| compound | functional | remark | result |
|---|---|---|---|
| Pnma Sb2Se3(100) on P42/mnm SnO2(100) | r²SCAN+rVV10 with HSE06 band edges | - | valence band offset ΔEv (positive if lower in SnO2) 2.76 eV; conduction band offset ΔEc (positive if lower in SnO2) 1.25 eV |
| Rh2P(100)/ZnTe(100) interface | r²SCAN+rVV10 | - | minimum atom–atom distance between film and substrate 2.48 angstrom; interface dipole -1.28 eV |
| interface of MgS with Al0.0625Ga0.9375As, coherently strained to (110)-oriented Ge | HSE06 with spin–orbit coupling | - | valence band offset ΔEv (positive if lower in Al0.0625Ga0.9375As) -2.681 eV; calculated bandgap of MgS 4.534 eV; calculated bandgap of Al0.0625Ga0.9375As 1.378 eV |
| Pca21 ZrO2(110) on F-43m BN(110) | r²SCAN+rVV10 with HSE06 band edges | - | valence band offset ΔEv (positive if lower in BN) -2.21 eV; conduction band offset ΔEc (positive if lower in BN) -2.50 eV |
| ScNbO4(010) deposited on monoclinic HfZrO4(001) [ferroelectric hafnia (100)] | r²SCAN+rVV10 with HSE06 band edges | - | valence band offset ΔEv (positive if lower in HfZrO4) 0.08 eV; conduction band offset ΔEc (positive if lower in HfZrO4) -0.50 eV |
| SiO1.45N0.36/1L WS2 | r²SCAN with hybrid band edges | a learned potential made the glass; this method failed its lab check | ΔEc (SiO1.45N0.36 minus WS2) 2.505 eV; ΔEv (barrier for holes from WS2 into SiO1.45N0.36) 2.801 eV |
| Cu(100)/CaMgC2O6(10-14) interface | r²SCAN+rVV10 | this method failed a lab check: work of separation | work of separation (WoS) 0.59 J/m^2 |
| crystalline Pt3Tc on an Al2O3 substrate, with 2 interfacial O atoms per nm² | r²SCAN with HSE06 band edges | a learned potential made the glass; doubtful | p-type Schottky barrier 2.918 eV |
| interface between PdSi(001) and Si(111) | r2SCAN meta-GGA | an idealized interface; this method failed its lab check | Schottky barrier height for electrons 0.53 eV; SBH for holes 0.25 eV |
| P212121 BaGeO3(001) on F-43m BeTe(100) | r²SCAN+rVV10 with HSE06 band edges | - | valence band offset ΔEv (positive if lower in BeTe) -4.00 eV; conduction band offset ΔEc (positive if lower in BeTe) -0.88 eV |
| Si0.9Mg0.1O1.9/1L WS2 | r2SCAN meta-GGA | a learned potential made the glass; this method failed its lab check | dielectric layer mass density 2.335 g/cc; ε_inf (insulator) 2.215 |
| film of CuZn(110) on Mo2N(001) (anti-anatase structure) | r²SCAN+rVV10 | - | interfacial cleavage energy 2.77 J/m^2; W_adh (upper limit 2 × metal surface energy) 2.77 J/m^2; Young's contact angle 44 deg; interfacial separation 2.27 angstrom |